MgCuO2 (space group P3m1) was studied in SevenNet-0 (machine-learned potential), where its arithmetic mean of the Voigt and Reuss shear moduli equals 22.19 GPa, its polycrystalline Young's modulus (Hill) equals 62.35 GPa, its elastic modulus C<sub>11</sub> equals 164.3 GPa, its elastic modulus C<sub>12</sub> equals 116.9 GPa, its elastic modulus C<sub>13</sub> equals 89.27 GPa and its elastic modulus C<sub>33</sub> equals 109.6 GPa.
rhombohedral antimony(III) selenide was studied in PBE+D3(BJ), where its arithmetic mean of the Voigt and Reuss shear moduli equals 26.23 GPa, its polycrystalline Young's modulus (Hill) equals 64.67 GPa, its elastic modulus C<sub>11</sub> equals 93.45 GPa, its elastic modulus C<sub>12</sub> equals 24.56 GPa, its elastic modulus C<sub>13</sub> equals 24.63 GPa and its elastic modulus C<sub>33</sub> equals 47.05 GPa.
Within PET-OMat-S (machine-learned potential), intermetallic Ag<sub>5</sub>In<sub>4</sub>Sn (space group No. 8) (remark: doubtful: it relaxed to a cell whose proportions differ from the given one's by over 8%) is found to have an arithmetic mean of the Voigt and Reuss shear moduli of 6.96 GPa, a polycrystalline Young's modulus (Hill) of 20.00 GPa, an isotropic Poisson ratio (VRH) of 0.436, a longitudinal sound velocity v<sub>l</sub> (polycrystalline) of 2.727 km/s, a shear sound speed (polycrystalline) of 0.916 km/s and a Debye temperature from elastic constants of 110.1 K.
SrBrI (space group No. 156) was studied in DFT-LDA, where its arithmetic mean of the Voigt and Reuss shear moduli equals 7.72 GPa, its polycrystalline Young's modulus (Hill) equals 20.20 GPa, its elastic modulus C<sub>11</sub> equals 33.96 GPa, its elastic modulus C<sub>12</sub> equals 11.36 GPa and its elastic modulus C<sub>13</sub> equals 12.58 GPa.
Mg<sub>3</sub>Cu<sub>3</sub>Sb<sub>4</sub> (magnesium copper antimonide) (space group No. 215) was studied in PET-OMAD-S (machine-learned potential), where its arithmetic mean of the Voigt and Reuss shear moduli equals 7.22 GPa, its polycrystalline Young's modulus (Hill) equals 20.77 GPa, its elastic modulus C<sub>11</sub> equals 64.90 GPa, its elastic modulus C<sub>12</sub> equals 51.87 GPa and its elastic modulus C<sub>44</sub> equals 7.73 GPa.
Within GFN1-xTB (tight binding), ordered Si<sub>0.3</sub>Ge<sub>0.7</sub> (space group No. 160) is found to have an arithmetic mean of the Voigt and Reuss shear moduli of 35.83 GPa, a polycrystalline Young's modulus (Hill) of 92.40 GPa, an elastic modulus C<sub>11</sub> of 125.4 GPa, an elastic modulus C<sub>12</sub> of 50.58 GPa, an elastic modulus C<sub>13</sub> of 43.89 GPa and an elastic modulus C<sub>33</sub> of 130.7 GPa.
Within PET-OMAD-S (machine-learned potential), PbGe7 (space group P3m1) is found to have an arithmetic mean of the Voigt and Reuss shear moduli of 27.18 GPa, a polycrystalline Young's modulus (Hill) of 69.92 GPa, an elastic modulus C<sub>11</sub> of 92.42 GPa, an elastic modulus C<sub>12</sub> of 36.00 GPa, an elastic modulus C<sub>13</sub> of 31.28 GPa and an elastic modulus C<sub>33</sub> of 109.3 GPa.
Within PET-OMat-S (machine-learned potential), intermetallic CoCu<sub>3</sub> (space group No. 166) is found to have an arithmetic mean of the Voigt and Reuss shear moduli of 58.68 GPa, a polycrystalline Young's modulus (Hill) of 156.1 GPa, an elastic modulus C<sub>11</sub> of 261.6 GPa, an elastic modulus C<sub>12</sub> of 119.2 GPa, an elastic modulus C<sub>13</sub> of 87.99 GPa and an elastic modulus C<sub>33</sub> of 265.0 GPa.